Calculated properties

Calculations on K3In3OsO8 in R-3m with r²SCAN yield a nearest neighbours (Os–O) of 2.04 Å, a nearest neighbours (In–O) of 2.20 Å and a nearest neighbours (K–O) of 2.70 Å. With r2SCAN+U, we obtain for PbMnS₂O₈ in P4₃2₁2, #96 a nearest neighbours (S–O) of 1.48 Å, a nearest neighbours (Mn–O) of 2.16 Å and a nearest neighbours (Pb–O) of 2.53 Å. Calculations on URb₂I₂Cl₄ in I4/mmm, #139 with r2SCAN+U yield a nearest neighbours (U–Cl) of 2.60 Å, a nearest neighbours (U–I) of 3.07 Å and a nearest neighbours (Rb–I) of 3.84 Å. Calculations on Fr4PoS in P4/mmm with r2SCAN+rVV10 yield a nearest neighbours (Fr–S) of 3.64 Å and a nearest neighbours (Fr–Po) of 3.89 Å. With r²SCAN, we obtain for RuCoSc in Imma, #74 a nearest neighbours (Co–Ru) of 2.51 Å and a nearest neighbours (Sc–Ru) of 2.89 Å. Calculations on La3RhZn in C2/m with r²SCAN yield a nearest neighbours (Zn–Zn) of 2.53 Å and a nearest neighbours (La–Rh) of 2.73 Å. With r²SCAN, we obtain for Ga₃OsTb in Pm-3m, #221 a nearest neighbours (Os–Ga) of 2.65 Å and a nearest neighbours (Tb–Ga) of 2.95 Å. Calculations on ZnK₂I₂Br₂ in Ama2, #40 with r2SCAN+rVV10 yield a nearest neighbours (Zn–Br) of 2.42 Å, a nearest neighbours (Zn–I) of 2.61 Å and a nearest neighbours (K–Br) of 3.19 Å. Calculations on Pd₄MgSc₃ in R-3m, #166 with r²SCAN yield a nearest neighbours (Sc–Pd) of 2.77 Å and a nearest neighbours (Mg–Pd) of 2.85 Å. Calculations on Cr₂TlSe₄ in P2/m, #10 with r2SCAN+rVV10 yield a nearest neighbours (Cr–Se) of 2.51 Å and a nearest neighbours (Tl–Se) of 3.19 Å. Calculations on C₁₆H₁₄CoN₂O₅ in P-1, #2 with r2SCAN+rVV10 yield a nearest neighbours (H–O) of 0.99 Å, a nearest neighbours (H–C) of 1.08 Å, a nearest neighbours (C–O) of 1.25 Å, a nearest neighbours (N–C) of 1.33 Å, a nearest neighbours (C–C) of 1.36 Å and a nearest neighbours (Co–O) of 2.03 Å. With r2SCAN+rVV10, we obtain for RuCu₂NaCl₈ in P-1, #2 a nearest neighbours (Cu–Cl) of 2.23 Å, a nearest neighbours (Ru–Cl) of 2.29 Å and a nearest neighbours (Na–Cl) of 2.73 Å. With r2SCAN+rVV10, we obtain for PuCrCsS₃ in Cmcm, #63 a nearest neighbours (Cr–S) of 2.36 Å, a nearest neighbours (Pu–S) of 2.76 Å and a nearest neighbours (Cs–S) of 3.55 Å. Calculations on AlZn₅Sr₆ in Cmmm, #65 with r²SCAN yield a nearest neighbours (Sr–Zn) of 3.32 Å and a nearest neighbours (Sr–Al) of 3.39 Å. With r²SCAN, we obtain for Al₄GaV₄ in I4/mmm, #139 a nearest neighbours (V–Al) of 2.67 Å and a nearest neighbours (Ga–Al) of 2.73 Å. With r²SCAN, we obtain for PdNi₃Ti₃As₄ in Pm, #6 a nearest neighbours (Ni–As) of 2.31 Å, a nearest neighbours (Pd–As) of 2.45 Å and a nearest neighbours (Ti–As) of 2.49 Å. Calculations on Ho₅Si₃C in P6₃/mcm, #193 with r²SCAN yield a nearest neighbours (Ho–C) of 2.45 Å and a nearest neighbours (Ho–Si) of 2.98 Å. Calculations on Pt₆TiY in P4/mmm, #123 with r²SCAN yield a nearest neighbours (Pt–Pt) of 2.74 Å, a nearest neighbours (Ti–Pt) of 2.74 Å and a nearest neighbours (Y–Pt) of 2.84 Å. With r2SCAN+U, we obtain for FeCuYRaO₅ in P4mm, #99 a nearest neighbours (Fe–O) of 1.85 Å, a nearest neighbours (Cu–O) of 1.94 Å, a nearest neighbours (Y–O) of 2.37 Å and a nearest neighbours (Ra–O) of 2.78 Å. With r²SCAN, we obtain for ordered In₀.₈₇₅Al₀.₁₂₅ in Fm-3m, #225 a nearest neighbours (In–Al) of 3.29 Å and a nearest neighbours (In–In) of 3.29 Å. With r²SCAN, we obtain for Ga₂CrHf₆ in P-62m, #189 a nearest neighbours (Hf–Cr) of 2.65 Å and a nearest neighbours (Hf–Ga) of 2.89 Å. With r²SCAN, we obtain for Ca3Ag2Au9 in Immm a nearest neighbours (Au–Au) of 2.66 Å, a nearest neighbours (Ag–Au) of 2.85 Å and a nearest neighbours (Ca–Au) of 3.14 Å. With r²SCAN, we obtain for SrSO3 in P21/m a nearest neighbours (S–O) of 1.53 Å and a nearest neighbours (Sr–O) of 2.62 Å. With r²SCAN, we obtain for NiCo in C2/m, #12 a nearest neighbours (Co–Co) of 2.44 Å and a nearest neighbours (Ni–Ni) of 2.44 Å.